Relaxed structures from a DFT study of interstitial H near the interface of Al2O3 on As-terminated GaAs(001)

They can include metastable forms and reference structures, such as a clean host or a free molecule. Learned potentials proposed many of the starting structures, and made any amorphous part.

A periodic cell (Al56As56Ga48H5O78, charge -1), relaxed in r2SCAN:
243
Lattice="11.3358 0 0 0 11.3358 0 -0.0883 -0.3394 31.3893" pbc="T T T"
As 0.845 0.623 0.324
As 1.115 6.62 0.284
As 9.443 3.394 0.373
As 3.719 3.702 0.437
As 7.578 7.429 0.404
H 0.045 5.575 0.542
As 10.287 10.193 0.561
As 4.78 10.219 0.672
As 6.505 0.649 0.951
Ga 8.521 5.391 1.546
Ga 11.191 2.436 1.764
Ga 2.693 5.387 1.782
Ga -0.005 8.197 1.792
Ga 2.67 11.165 1.837
Ga 5.374 2.754 1.878
Ga 5.834 8.297 1.887
Ga 8.529 11.017 2.113
As 7.052 4.04 3.135
As 4.214 6.847 3.127
As 1.277 3.926 3.207
As 9.854 6.776 3.18
As 4.094 1.197 3.329
As 1.413 9.588 3.252
As 9.867 1.195 3.42
As 7.099 9.608 3.49
Ga 5.602 5.402 4.569
Ga 11.252 5.358 4.619
Ga 2.825 8.179 4.649
Ga 2.679 2.596 4.708
Ga 8.386 2.632 4.683
Ga 8.507 8.109 4.748
Ga 11.301 11.007 4.686
Ga 5.567 11.092 4.714
As 1.377 6.753 6.047
As 1.346 1.104 6.122
As 7.01 1.165 6.099
As 4.188 3.995 6.05
As 9.841 3.989 6.106
As 7.005 6.742 6.102
As 4.184 9.621 6.101
As 9.904 9.585 6.113
Ga 11.249 2.523 7.496
Ga 5.582 2.57 7.485
Ga 2.78 5.368 7.496
Ga 8.424 5.355 7.531
Ga -0.015 8.163 7.489
Ga 5.614 8.202 7.493
Ga 2.774 11.03 7.525
Ga 8.45 11.034 7.474
As 4.207 1.125 8.914
As 9.856 1.096 8.924
As 1.359 3.926 8.905
As 7.012 3.933 8.934
As 4.2 6.786 8.918
As 9.874 6.773 8.908
As 1.372 9.575 8.923
As 7.044 9.609 8.906
Ga 2.778 2.515 10.331
Ga 8.432 2.508 10.333
Ga 11.267 5.333 10.313
Ga 5.619 5.375 10.33
Ga 2.787 8.178 10.348
Ga 8.458 8.177 10.322
Ga 5.641 11.046 10.314
Ga 11.27 10.974 10.316
As 1.369 1.043 11.705
As 4.21 3.957 11.73
As 9.82 3.956 11.739
As 1.365 6.719 11.737
As 4.223 9.623 11.718
As 7.066 1.08 11.775
As 7.06 6.755 11.765
As 9.853 9.568 11.762
Ga 11.226 2.45 13.031
Ga 5.664 2.57 13.12
Ga 11.25 8.091 13.136
Ga 5.658 8.229 13.112
Ga 2.778 5.321 13.18
Ga 2.814 11.009 13.163
Ga 8.469 10.98 13.226
Ga 8.43 5.337 13.262
As 1.35 3.759 14.445
As 4.249 1.181 14.503
As 4.256 6.817 14.53
As 1.373 9.488 14.491
As 9.937 1.075 14.553
As 7.028 9.543 14.643
As 7.019 3.883 14.693
As 9.901 6.725 14.685
Ga 11.214 5.013 15.908
Ga 0.106 10.973 15.925
Ga 5.643 11.123 15.928
Ga 2.781 2.472 16.002
Ga 5.474 5.306 16.02
Ga 2.817 8.185 15.975
Ga 8.512 2.405 16.076
Ga 8.546 8.228 16.137
As 1.907 6.023 17.04
As 9.595 10.136 17.188
As 3.701 10.199 17.206
As 1.844 0.601 17.428
As 3.704 4.314 17.437
As 10.122 3.539 17.48
As 7.053 6.671 17.467
As 7.031 1.006 17.559
H 5.934 2.09 17.743
Al 8.691 5.165 18.535
H 1.354 6.159 18.467
Al 10.122 9.788 19.444
O 9.773 6.048 19.6
Al 4.273 10.246 19.56
Al 6.402 7.38 19.676
O 10.973 8.255 19.946
O 5.353 0.267 20.146
O 8.192 4.284 20.102
O 2.309 7.476 20.132
O 5.117 8.729 20.058
O 8.468 10.095 20.119
Al 7.311 0.08 20.286
O 2.759 1.9 20.329
O 5.117 6.246 20.328
O 2.624 10.269 20.261
O 5.486 3.197 20.43
Al 1.525 0.483 20.517
O 8.304 1.544 20.54
O 0.359 4.522 20.517
Al 1.261 8.976 20.493
O 0.131 10.554 20.491
O 0.295 1.86 20.649
Al 1.55 5.86 20.553
Al 4.467 1.745 20.665
O 2.836 4.606 20.676
Al 3.962 7.538 20.718
O 7.791 7.698 20.702
Al 7.269 3.005 20.77
Al 9.907 4.672 20.836
Al 9.633 7.349 20.836
Al 1.552 3.208 20.911
Al 4.582 4.692 21.012
Al 10.016 1.559 21.315
Al 7.931 9.18 21.79
O 9.722 3.197 22.038
O 9.704 5.984 22.057
O 9.647 8.808 22.11
O 7.257 10.866 22.113
O 1.261 6.328 22.232
O 1.122 8.915 22.274
O 1.808 0.569 22.378
O 4.411 1.673 22.448
O 3.78 7.717 22.448
Al 10.987 9.989 22.445
O 10.153 0.271 22.512
O 7.05 2.81 22.542
O 4.794 4.833 22.708
O 1.51 3.428 22.875
O 4.289 10.281 22.947
Al 3.407 0.332 23.144
O 6.739 8.468 23.059
Al 2.106 7.681 23.21
Al 5.002 8.794 23.187
Al 8.611 2.997 23.402
Al 5.679 2.239 23.506
Al 1.208 5.107 23.489
Al 1.389 1.799 23.62
Al 7.56 0.063 23.777
Al 9.507 5.944 23.763
O 8.619 1.461 24.203
O 8.531 4.499 24.272
O 11.19 10.205 24.26
O 6.028 0.716 24.41
Al 5.053 5.03 24.366
O 2.302 6.176 24.4
O 8.784 7.398 24.399
Al 10.059 0.315 24.517
O -0.06 1.698 24.532
O 11.054 5.391 24.459
O 2.743 1.105 24.62
O 8.685 10.315 24.601
Al 6.875 7.711 24.748
O 2.211 8.736 24.727
O 5.583 3.356 24.803
O 5.099 8.312 24.891
O 6.465 5.984 24.984
Al 9.209 8.812 25.403
Al 0.791 9.481 25.518
O 3.997 4.88 25.814
Al 7.701 4.936 25.794
Al 3.688 8.913 25.779
Al 5.522 0.333 26.084
Al 2.674 6.018 26.132
O 4.121 10.602 26.134
Al 10.857 5.088 26.236
Al 11.178 2.014 26.292
O 7.615 8.483 26.262
O 10.763 8.588 26.341
Al 2.729 0.69 26.42
O 10.272 0.482 26.504
Al 5.019 3.504 26.522
O 10.411 3.488 26.57
O 9.121 5.721 26.558
O 1.675 10.475 26.637
O 4.484 1.708 26.798
O 1.536 2.101 26.771
O 3.359 7.521 26.85
O 1.122 5.56 26.88
O 6.925 0.042 26.971
O 6.788 3.997 26.962
H 4.615 4.013 27.946
Al 7.618 8.424 28.004
Al 10.971 8.296 28.248
Al 10.287 0.19 28.279
Al 8.976 5.807 28.34
O 2.604 0.63 28.413
O 7.457 6.728 28.506
Al 1.848 10.359 28.466
Al 1.508 2.419 28.572
O 10.564 6.445 28.629
O 1.3 7.689 28.585
O 9.248 8.758 28.624
Al 6.902 0.343 28.668
Al 4.3 1.45 28.707
Al 6.931 3.701 28.747
Al 3.157 7.569 28.669
O 0.075 10.139 28.664
O 11.053 1.739 28.781
Al 1.02 5.813 28.821
O 6.274 2.082 28.923
O 8.71 4.147 28.927
O 3.188 2.847 29.043
O 2.925 5.759 29
O 3.197 9.365 28.998
O 5.146 -0.071 29.08
O 8.704 0.054 29.134
O 0.605 4.014 29.101
O 4.924 7.689 29.328
O 6.916 9.512 29.255
Al 10.326 3.291 29.552
Al 3.98 4.389 29.587
O 5.808 4.845 29.594
Al 4.929 9.556 29.636
Al 6.212 6.552 29.846
Al 8.657 9.773 30.008
H 6.836 0.527 30.899

A periodic cell (Al56As56Ga48H5O78, charge -1), relaxed in r2SCAN:
243
Lattice="11.3358 0 0 0 11.3358 0 -0.0883 -0.3394 31.3893" pbc="T T T"
As 9.536 3.484 0.061
As 3.547 3.544 0.347
As 0.972 6.557 0.299
As 7.521 7.39 0.343
As 0.851 0.439 0.355
H 11.255 5.522 0.646
As 10.277 10.078 0.568
As 4.803 10.194 0.726
As 6.51 0.631 0.937
Ga 8.521 5.333 1.405
Ga 11.118 2.532 1.607
Ga 2.604 5.329 1.715
Ga 5.318 2.71 1.798
Ga 11.307 8.119 1.85
Ga 5.845 8.226 1.885
Ga 2.707 11.059 1.883
Ga 8.527 10.981 2.093
As 7.025 4.013 3.023
As 4.18 6.781 3.059
As 1.245 3.881 3.176
As 9.78 6.719 3.159
As 4.074 1.185 3.314
As 9.894 1.2 3.309
As 1.396 9.532 3.27
As 7.092 9.579 3.47
Ga 5.597 5.367 4.509
Ga 8.372 2.611 4.591
Ga 11.216 5.33 4.585
Ga 2.824 8.113 4.632
Ga 2.659 2.578 4.695
Ga 8.488 8.08 4.742
Ga 11.295 11.011 4.651
Ga 5.563 11.07 4.69
As 7.019 1.151 6.045
As 4.186 3.978 6.013
As 1.359 6.713 6.017
As 1.334 1.086 6.104
As 9.813 3.955 6.059
As 6.979 6.71 6.071
As 4.177 9.588 6.063
As 9.9 9.576 6.073
Ga 5.59 2.555 7.448
Ga 8.449 11.022 7.444
Ga 11.232 2.51 7.471
Ga 2.777 5.348 7.473
Ga 8.415 5.335 7.499
Ga -0.014 8.153 7.457
Ga 5.606 8.182 7.473
Ga 2.773 11.004 7.499
As 4.213 1.109 8.874
As 9.848 1.085 8.9
As 1.353 3.911 8.876
As 7.011 3.918 8.908
As 4.191 6.772 8.895
As 9.874 6.76 8.869
As 1.372 9.56 8.899
As 7.043 9.598 8.872
Ga 2.785 2.505 10.3
Ga 8.434 2.501 10.321
Ga 11.272 5.329 10.293
Ga 5.622 5.367 10.306
Ga 2.789 8.171 10.337
Ga 8.467 8.172 10.291
Ga 5.648 11.04 10.293
Ga 11.273 10.968 10.293
As 1.376 1.041 11.675
As 4.215 3.949 11.703
As 9.827 3.952 11.721
As 1.368 6.714 11.723
As 7.07 6.754 11.728
As 4.232 9.62 11.697
As 9.857 9.567 11.737
As 7.07 1.075 11.762
Ga 11.244 2.451 13.02
Ga 5.671 2.574 13.111
Ga 11.254 8.097 13.123
Ga 5.682 8.231 13.09
Ga 2.821 11.014 13.141
Ga 2.799 5.32 13.167
Ga 8.438 5.347 13.241
Ga 8.486 10.982 13.219
As 1.367 3.766 14.431
As 9.958 1.078 14.546
As 4.249 1.187 14.486
As 4.29 6.821 14.504
As 1.387 9.495 14.465
As 7.045 9.544 14.632
As 7.031 3.901 14.674
As 9.898 6.741 14.669
Ga 11.235 5.044 15.884
Ga 2.843 8.191 15.936
Ga 0.129 10.97 15.924
Ga 5.654 11.132 15.905
Ga 2.793 2.485 16.005
Ga 5.5 5.326 16.03
Ga 8.535 2.436 16.059
Ga 8.554 8.24 16.158
As 1.917 6.077 17.004
As 9.64 10.123 17.212
As 3.732 10.182 17.198
As 1.875 0.593 17.421
As 3.702 4.356 17.43
As 7.042 1.038 17.509
As 10.154 3.579 17.457
As 7.072 6.683 17.519
H 5.938 2.119 17.651
H 1.423 6.312 18.418
Al 8.753 5.2 18.567
Al 10.144 9.759 19.481
Al 4.296 10.182 19.569
O 9.781 6.08 19.687
Al 6.438 7.342 19.768
O 11.004 8.248 20.021
O 5.399 0.206 20.1
O 8.238 4.278 20.08
O 5.119 8.664 20.098
O 8.475 10.04 20.127
O 2.337 7.444 20.233
Al 7.353 0.041 20.314
O 2.794 1.908 20.291
O 5.525 3.142 20.282
O 2.641 10.258 20.256
O 8.388 1.499 20.425
Al 1.555 0.495 20.503
O 0.393 4.555 20.538
O 5.176 6.191 20.474
O 0.15 10.563 20.513
Al 4.509 1.697 20.587
O 0.339 1.882 20.604
Al 7.317 2.944 20.618
Al 1.291 8.973 20.551
O 2.87 4.617 20.727
Al 1.574 5.865 20.712
Al 3.995 7.484 20.825
O 7.808 7.675 20.812
Al 1.579 3.222 20.923
Al 9.939 4.702 20.903
Al 4.624 4.579 20.977
Al 9.665 7.358 20.956
Al 10.061 1.578 21.261
Al 7.938 9.18 21.872
O 9.766 3.197 21.998
O 7.289 10.884 22.12
O 9.775 5.987 22.175
O 9.668 8.852 22.169
O 1.145 8.933 22.324
O 1.831 0.609 22.36
O 4.473 1.66 22.357
O 7.11 2.709 22.363
O 1.271 6.324 22.38
O 10.2 0.35 22.508
Al 11.016 10.048 22.459
O 3.822 7.662 22.558
O 4.877 4.351 22.692
O 1.502 3.483 22.903
O 4.28 10.271 22.899
Al 3.469 0.376 23.089
O 6.742 8.495 23.141
Al 8.584 3.017 23.301
Al 2.122 7.709 23.316
Al 5.004 8.817 23.281
Al 5.676 2.47 23.376
Al 1.41 1.846 23.608
Al 1.214 5.129 23.679
Al 7.533 0.171 23.772
Al 9.498 5.9 23.909
O 8.638 1.535 24.195
O 8.45 4.492 24.171
Al 5.052 4.885 24.32
O 11.192 10.307 24.252
O 5.995 0.854 24.351
Al 10.064 0.417 24.514
O 2.821 1.208 24.536
O 2.322 6.259 24.534
O 8.807 7.418 24.455
O -0.003 1.797 24.613
O 8.676 10.406 24.581
O 11.034 5.329 24.681
O 2.24 8.848 24.749
O 6.095 3.483 24.75
Al 6.873 7.701 24.822
O 6.301 6.008 24.959
O 5.105 8.379 24.993
Al 9.223 8.904 25.348
O 3.756 4.436 25.434
Al 0.858 9.678 25.508
Al 7.321 4.616 25.646
Al 3.674 8.979 25.85
Al 5.539 0.469 26.033
O 4.156 10.68 26.101
Al 2.823 5.92 26.247
Al 2.794 0.702 26.262
O 7.67 8.546 26.282
O 10.793 8.77 26.325
Al -0.038 2.015 26.389
O 8.791 5.42 26.44
O 10.252 0.565 26.506
Al 10.821 5.116 26.52
O 1.661 10.727 26.587
O 4.419 1.72 26.815
O 1.683 2.095 26.832
O 6.928 0.165 26.946
Al 4.484 3.692 26.902
O 3.244 7.634 26.948
O 10.546 3.454 27.022
O 1.242 5.484 26.959
O 6.285 4.045 27.126
H 4.004 5.33 27.428
Al 7.701 8.432 28.006
Al 11.076 8.665 28.132
Al 8.724 5.629 28.174
Al 10.295 0.314 28.262
O 10.476 5.734 28.339
O 3.629 3.231 28.547
O 7.389 6.764 28.49
Al 1.668 2.459 28.6
O 1.049 7.632 28.636
O 9.37 8.653 28.65
Al 6.9 0.2 28.662
Al 4.403 1.473 28.747
Al 2.952 7.699 28.743
O 0.106 10.323 28.729
O 11.179 1.75 28.765
Al 6.727 3.649 28.813
Al 1.003 5.766 28.823
O 8.444 4.039 28.858
O 5.095 -0.173 28.995
O 2.617 0.949 29.025
O 6.179 1.995 29.049
Al 10.422 3.457 29.039
O 8.758 0.069 29.119
O 0.886 3.958 29.19
O 7.065 9.582 29.221
O 2.812 5.971 29.328
O 4.831 7.83 29.297
O 2.919 9.457 29.319
Al 1.719 10.776 29.451
O 5.617 4.911 29.584
Al 4.721 9.593 29.712
Al 3.845 4.576 29.776
Al 6.1 6.63 29.77
Al 8.764 9.784 29.962
H 6.807 0.468 30.874

A periodic cell (Al56As56Ga48H5O78, charge -1), relaxed in r2SCAN:
243
Lattice="11.3358 0 0 0 11.3358 0 -0.0883 -0.3394 31.3893" pbc="T T T"
As 9.596 3.578 0.072
As 3.677 3.682 0.264
As 1.15 6.635 0.266
As 7.546 7.378 0.276
As 0.783 0.389 0.435
H 0.092 5.559 0.468
As 10.269 10.017 0.623
As 4.828 10.22 0.785
As 6.536 0.663 0.992
Ga 8.561 5.368 1.413
Ga 11.134 2.574 1.616
Ga 2.731 5.371 1.686
Ga 5.353 2.759 1.766
Ga 0.029 8.107 1.846
Ga 5.903 8.247 1.865
Ga 2.721 11.073 1.92
Ga 8.541 10.995 2.123
As 7.058 4.039 3.027
As 1.316 3.918 3.135
As 4.243 6.818 3.074
As 9.828 6.727 3.154
As 4.093 1.237 3.304
As 9.923 1.221 3.312
As 1.428 9.528 3.291
As 7.123 9.581 3.484
Ga 5.637 5.385 4.513
Ga 8.395 2.632 4.588
Ga 11.266 5.331 4.563
Ga 2.869 8.127 4.645
Ga -0.012 11.026 4.648
Ga 2.681 2.611 4.691
Ga 8.537 8.093 4.74
Ga 5.577 11.095 4.671
As 7.037 1.167 6.037
As 4.21 4.003 6.012
As 9.848 3.97 6.048
As 1.387 6.724 6.014
As 1.359 1.109 6.097
As 7.018 6.729 6.07
As 4.205 9.617 6.067
As 9.926 9.598 6.075
Ga 5.605 2.57 7.437
Ga 0.009 8.166 7.448
Ga 8.462 11.037 7.436
Ga 11.251 2.522 7.465
Ga 8.444 5.346 7.49
Ga 2.796 5.362 7.471
Ga 5.634 8.2 7.462
Ga 2.79 11.026 7.493
As 4.225 1.129 8.87
As 9.861 1.099 8.893
As 1.366 3.925 8.872
As 7.025 3.934 8.896
As 4.209 6.793 8.885
As 9.889 6.778 8.862
As 1.384 9.578 8.89
As 7.058 9.614 8.87
Ga 2.791 2.519 10.295
Ga 8.439 2.513 10.305
Ga 11.28 5.343 10.28
Ga 5.629 5.38 10.294
Ga 2.797 8.185 10.321
Ga 8.474 8.182 10.284
Ga 11.278 10.978 10.284
Ga 5.652 11.053 10.282
As 1.376 1.055 11.668
As 7.072 1.089 11.747
As 4.215 3.968 11.697
As 9.825 3.969 11.704
As 1.372 6.731 11.708
As 7.071 6.765 11.723
As 4.229 9.636 11.684
As 9.857 9.579 11.732
Ga 11.232 2.466 12.998
Ga 5.672 2.585 13.092
Ga 11.252 8.103 13.107
Ga 5.669 8.241 13.071
Ga 2.819 11.026 13.13
Ga 2.784 5.333 13.157
Ga 8.433 5.349 13.231
Ga 8.475 10.992 13.205
As 1.34 3.78 14.419
As 9.938 1.102 14.527
As 4.248 1.205 14.47
As 4.276 6.833 14.491
As 1.371 9.512 14.453
As 7.023 9.555 14.613
As 7.022 3.902 14.667
As 9.899 6.739 14.656
Ga 11.209 5.036 15.898
Ga 2.818 8.197 15.916
Ga 0.107 10.998 15.896
Ga 5.644 11.149 15.897
Ga 2.783 2.508 15.97
Ga 5.476 5.322 16.005
Ga 8.514 2.432 16.065
Ga 8.538 8.234 16.11
As 1.902 6.071 16.986
As 9.572 10.164 17.13
As 3.688 10.224 17.154
As 1.843 0.636 17.391
As 3.687 4.351 17.416
As 7.018 1.036 17.536
As 10.116 3.566 17.485
As 7.07 6.668 17.463
H 5.925 2.123 17.714
H 1.406 6.29 18.397
Al 8.68 5.165 18.589
Al 10.024 9.822 19.397
Al 4.237 10.268 19.506
O 9.752 6.058 19.659
Al 6.389 7.376 19.66
O 10.885 8.302 19.898
O 5.071 8.727 19.96
O 5.318 0.275 20.127
O 8.376 10.1 20.07
O 8.171 4.31 20.169
O 2.209 7.445 20.182
O 2.562 10.277 20.176
Al 7.265 0.113 20.269
O 5.098 6.239 20.302
O 2.754 1.917 20.357
Al 1.171 9.028 20.362
O 0.055 10.62 20.413
Al 1.488 0.522 20.476
O 5.476 3.216 20.499
O 8.253 1.58 20.558
O 0.275 1.913 20.628
O 0.363 4.566 20.602
Al 3.931 7.531 20.61
Al 4.463 1.759 20.699
O 7.752 7.694 20.728
O 2.848 4.616 20.762
Al 1.561 5.844 20.754
Al 7.242 3.043 20.874
Al 9.902 4.712 20.906
Al 9.603 7.375 20.877
Al 1.551 3.221 20.969
Al 4.599 4.724 21.128
Al 9.988 1.618 21.283
Al 7.862 9.187 21.792
O 9.692 3.225 22.057
O 9.787 6.02 22.132
O 9.599 8.879 22.084
O 1.039 8.989 22.135
O 7.235 10.885 22.096
O 3.757 7.719 22.332
O 1.759 0.575 22.355
Al 10.925 10.086 22.372
O 10.119 0.357 22.49
O 4.443 1.609 22.475
O 1.366 6.289 22.473
O 7.02 2.796 22.656
O 4.847 4.87 22.795
O 1.497 3.401 22.909
Al 2.085 7.844 22.94
O 4.138 10.209 22.913
Al 3.369 0.324 23.116
O 6.675 8.497 23.084
Al 4.929 8.762 23.198
Al 8.611 3.005 23.444
Al 1.353 1.779 23.637
Al 5.617 2.233 23.628
Al 7.643 0.11 23.72
Al 1.369 5.033 23.728
Al 9.602 5.897 23.863
O 11.239 10.293 24.169
O 8.679 1.489 24.258
O 8.57 4.475 24.343
O 8.794 7.362 24.321
O 6.168 0.71 24.49
Al 4.68 5.035 24.531
Al 10.091 0.355 24.608
O 2.717 1.081 24.599
O 11.155 5.382 24.645
O 2.805 5.537 24.616
O 2.056 8.335 24.603
O 8.732 10.352 24.591
O -0.038 1.777 24.656
Al 6.734 7.62 24.726
O 4.911 8.158 24.848
O 5.097 3.295 24.864
O 6.351 5.907 24.968
Al 9.127 8.772 25.304
Al 0.764 9.342 25.316
Al 3.468 8.917 25.745
Al 7.586 4.936 25.792
O 4.256 10.504 25.862
Al 5.699 0.106 26.125
O 7.556 8.455 26.118
Al 2.768 0.368 26.27
O 10.72 8.657 26.256
O 1.89 10.143 26.304
Al 11.242 2.02 26.435
O 4.276 4.965 26.448
Al 2.847 5.951 26.406
Al 10.856 5.21 26.51
O 9.025 5.755 26.515
O 10.237 0.528 26.551
Al 4.957 3.331 26.696
O 4.88 1.511 26.826
O 6.727 3.87 26.922
O 1.222 5.586 26.943
O 1.596 1.794 26.967
O 10.566 3.541 26.953
O 3.243 7.635 26.951
O 6.909 10.736 27.206
H 3.239 0.092 27.756
Al 7.497 8.851 27.834
Al 11.101 8.728 28.094
Al 10.257 0.306 28.339
Al 8.84 6.019 28.274
O 4.001 3.108 28.385
O 7.378 7.039 28.372
Al 4.099 1.271 28.543
O 10.585 5.767 28.488
O 9.331 8.728 28.531
O 1.091 7.696 28.644
Al 1.401 2.33 28.715
Al 6.989 3.654 28.708
Al 3.003 7.774 28.745
O 0.208 10.393 28.661
Al 6.966 0.231 28.837
O 10.965 1.853 28.786
Al 1.084 5.798 28.832
O 6.835 1.972 28.932
O 8.572 4.371 28.881
Al 10.374 3.707 29.042
O 2.954 5.896 29.013
O 8.794 -0.076 29.223
O 5.147 -0.017 29.2
O 0.921 3.969 29.153
O 5.774 4.945 29.325
O 4.827 7.875 29.296
O 2.978 9.521 29.397
O 2.437 1.113 29.466
Al 4.032 4.495 29.535
O 6.979 9.561 29.457
Al 6.154 6.686 29.636
Al 1.73 10.785 29.635
Al 4.834 9.646 29.782
Al 8.726 9.615 30.039
H 6.849 0.564 30.948

A periodic cell (Al56As56Ga48H5O78, charge -1), relaxed in r2SCAN:
243
Lattice="11.3358 0 0 0 11.3358 0 -0.0883 -0.3394 31.3893" pbc="T T T"
As 9.587 3.428 0.083
As 1.178 6.565 0.308
As 7.469 7.218 0.287
As 0.854 0.375 0.371
As 3.686 3.621 0.382
H 0.108 5.498 0.484
As 10.28 10.013 0.55
As 4.847 10.149 0.719
As 6.548 0.6 0.913
Ga 8.55 5.251 1.404
Ga 11.153 2.523 1.642
Ga 5.386 2.683 1.813
Ga 2.715 5.313 1.782
Ga 0.018 8.068 1.822
Ga 5.881 8.168 1.858
Ga 2.742 11.01 1.879
Ga 8.559 10.953 2.076
As 7.076 3.969 3.055
As 9.819 6.671 3.125
As 4.238 6.772 3.11
As 1.302 3.856 3.185
As 4.109 1.15 3.299
As 9.93 1.157 3.311
As 1.425 9.487 3.264
As 7.131 9.532 3.438
Ga 5.646 5.335 4.527
Ga 8.414 2.568 4.604
Ga 11.25 5.297 4.576
Ga -0.008 10.972 4.646
Ga 2.701 2.54 4.695
Ga 8.538 8.047 4.714
Ga 2.853 8.092 4.65
Ga 5.596 11.027 4.666
As 7.041 1.111 6.038
As 4.216 3.95 6.012
As 1.381 6.686 6.017
As 1.362 1.057 6.096
As 9.846 3.928 6.058
As 7.026 6.693 6.065
As 9.926 9.546 6.065
As 4.206 9.572 6.065
Ga 5.614 2.525 7.439
Ga 8.471 10.991 7.436
Ga 11.262 2.483 7.464
Ga 2.8 5.32 7.467
Ga 8.444 5.312 7.494
Ga 0.008 8.129 7.453
Ga 5.637 8.159 7.461
Ga 2.797 10.986 7.496
As 4.227 1.095 8.87
As 9.867 1.064 8.887
As 1.371 3.89 8.87
As 7.026 3.9 8.896
As 9.89 6.744 8.863
As 4.212 6.754 8.881
As 1.387 9.545 8.89
As 7.059 9.578 8.867
Ga 2.798 2.489 10.297
Ga 8.449 2.486 10.302
Ga 5.633 5.35 10.297
Ga 11.285 5.313 10.277
Ga 2.804 8.155 10.319
Ga 8.479 8.155 10.284
Ga 5.658 11.024 10.28
Ga 11.286 10.952 10.287
As 1.38 1.034 11.672
As 7.077 1.067 11.739
As 4.216 3.942 11.697
As 9.83 3.946 11.702
As 1.373 6.705 11.701
As 7.079 6.741 11.721
As 4.234 9.612 11.68
As 9.859 9.558 11.73
Ga 11.24 2.452 13.003
Ga 5.681 2.565 13.089
Ga 11.257 8.082 13.103
Ga 5.685 8.227 13.068
Ga 2.826 11.004 13.131
Ga 2.786 5.316 13.153
Ga 8.445 5.335 13.233
Ga 8.48 10.98 13.202
As 1.339 3.776 14.424
As 1.371 9.493 14.448
As 9.938 1.092 14.526
As 4.26 1.184 14.464
As 4.28 6.826 14.468
As 7.034 9.55 14.614
As 7.028 3.891 14.661
As 9.906 6.732 14.66
Ga 11.217 5.038 15.916
Ga 2.822 8.176 15.904
Ga 0.109 10.989 15.887
Ga 5.649 11.135 15.908
Ga 2.787 2.488 15.953
Ga 5.477 5.321 15.982
Ga 8.515 2.425 16.067
Ga 8.551 8.241 16.118
As 1.921 6.072 16.989
As 3.678 10.212 17.155
As 9.58 10.173 17.155
As 1.843 0.627 17.365
As 3.703 4.34 17.39
As 7.038 6.707 17.441
As 7.019 1.038 17.542
As 10.089 3.588 17.495
H 5.92 2.123 17.694
H 1.489 6.351 18.403
Al 8.639 5.204 18.568
Al 10.058 9.886 19.435
Al 4.217 10.313 19.509
O 9.7 6.126 19.613
Al 6.383 7.461 19.635
O 10.906 8.347 19.914
O 5.071 8.797 19.994
O 5.302 0.313 20.131
O 8.419 10.204 20.132
O 8.153 4.366 20.163
Al 7.246 0.17 20.32
O 2.72 1.92 20.295
O 5.091 6.318 20.254
O 2.218 7.47 20.264
O 2.576 10.311 20.261
O 5.482 3.231 20.42
Al 1.19 9.04 20.441
O 0.357 4.668 20.514
O 0.087 10.626 20.511
Al 1.479 0.554 20.614
O 8.221 1.635 20.616
Al 4.43 1.802 20.648
O 0.232 1.918 20.57
O 2.862 4.646 20.643
Al 3.942 7.599 20.663
O 7.744 7.792 20.702
Al 1.502 3.256 20.829
Al 9.59 7.435 20.833
Al 7.231 3.108 20.887
Al 4.601 4.75 20.948
Al 9.908 4.775 20.862
Al 1.597 5.865 20.872
Al 9.983 1.652 21.32
Al 7.889 9.269 21.808
O 9.68 3.284 22.038
O 9.829 6.105 22.079
O 9.603 8.895 22.098
O 7.19 10.942 22.149
O 1.053 8.966 22.221
O 4.398 1.713 22.423
O 3.813 7.825 22.395
Al 10.925 10.088 22.413
O 10.117 0.368 22.514
O 1.762 0.698 22.467
O 1.457 3.478 22.615
O 4.929 4.888 22.619
O 1.562 6.254 22.619
O 6.976 2.947 22.688
Al 3.369 0.426 23.14
Al 2.14 7.873 23.068
O 6.732 8.535 23.091
O 4.186 10.316 23.114
Al 5.004 8.863 23.223
Al 8.603 3.082 23.433
Al 5.509 2.427 23.587
Al 7.528 0.201 23.803
Al 1.448 2.113 23.761
Al 1.556 4.893 23.842
Al 9.684 5.998 23.802
O 8.635 1.551 24.231
O 11.15 10.226 24.213
O 8.637 4.592 24.279
Al 4.783 5.172 24.295
O 8.801 7.405 24.387
Al 10.073 0.399 24.537
O 5.997 0.896 24.453
O -0.024 1.735 24.617
O 11.212 5.449 24.572
O 8.654 10.405 24.592
O 2.859 1.18 24.694
O 3.128 5.795 24.738
Al 6.848 7.67 24.73
O 2.138 8.513 24.72
O 4.699 3.423 24.792
O 5.056 8.229 24.878
O 1.895 3.533 24.955
O 6.345 5.947 24.952
Al 9.168 8.874 25.336
Al 0.77 9.461 25.424
Al 7.674 4.979 25.741
Al 3.632 8.762 25.783
Al 3.287 2.873 25.861
Al 5.477 0.285 26.056
O 4.137 10.428 26.11
O 7.615 8.466 26.233
Al 10.877 5.092 26.322
O 10.728 8.67 26.305
Al 2.76 0.337 26.401
Al -0.002 2.01 26.395
O 10.295 0.53 26.511
Al 2.756 5.849 26.51
O 1.639 10.38 26.547
O 9.139 5.715 26.579
O 6.856 3.864 26.704
O 4.263 1.458 26.794
H 3.551 4.394 26.802
O 6.891 -0.07 26.901
O 1.765 1.917 26.874
O 10.615 3.493 26.926
O 1.085 5.637 26.984
O 3.297 7.509 26.991
Al 7.695 8.352 27.969
Al 11.087 8.631 28.119
Al 10.305 0.3 28.271
Al 8.847 5.599 28.348
Al 6.788 3.539 28.402
O 7.418 6.679 28.448
Al 6.896 0.144 28.607
O 9.37 8.574 28.618
Al 4.391 1.395 28.69
O 11.173 1.762 28.717
Al 1.715 2.322 28.707
O 3.477 2.95 28.743
O 1.047 7.593 28.687
O 0.098 10.279 28.738
O 6.2 1.919 28.817
O 8.464 3.964 28.844
Al 2.969 7.631 28.782
O 10.496 5.508 28.872
Al 0.981 5.697 28.912
O 5.11 -0.241 29.004
O 2.578 0.699 28.958
O 2.889 5.802 28.99
O 8.747 -0.006 29.078
Al 10.474 3.546 29.103
O 0.977 3.874 29.201
O 5.605 4.789 29.183
O 7.055 9.481 29.209
O 4.839 7.719 29.299
O 2.951 9.342 29.381
Al 1.707 10.619 29.545
Al 3.897 4.407 29.629
Al 6.09 6.455 29.67
Al 4.787 9.502 29.711
Al 8.759 9.713 29.927
H 6.822 0.461 30.846
